First-principles data

1. manganese iron germanide (MnFeGe) [Pmmn, no. 59], (010) facet, 7.5 Å film: HSE12s total magnetic moment per atom 2.40 μ_B/atom
2. intermetallic VCr3 [P4/mmm, no. 123], Nb incorporated on the vanadium sublattice, 1 in 8: r²SCAN substitution energy 0.88 eV
3. InGa2TeSe2 [Cm, no. 8]: r²SCAN+D3(BJ)-ATM hole conductivity effective mass (directional harmonic mean) 0.281 m0
4. antiperovskite Ba3SnO [Pm-3m], La substituting for Ba, 4.17% La: optB86b-vdW calculated energy separation between the highest filled and lowest empty states 0.000 eV
5. Ba2SnTe3 [C2/c], (001) surface, 9.0 Å film: HSE EA 1.90 eV
6. Zn3S2Se [I-4m2, no. 119], neutral O interstitial, 30-atom cell, from the pure elements: HSE defect formation enthalpy ΔHf 0.30 eV
7. Ge7Si [P21/m], neutral Si-on-Ge antisite (site 5 of 7), 64-atom cell, Ge-rich: GGA-PBEsol defect formation enthalpy ΔHf -0.13 eV
8. VW4CN4 [P3m1, no. 156], P incorporated on the N sublattice (site 4 of 4), 1 in 16: r²SCAN unit cell dimension a 2.876 Å, length of lattice vector c 14.19 Å, ⟨d⟩ from the doped site to its 6 NNs 2.332 Å, atomic volume change ΔΩ/Ω0 2.431 %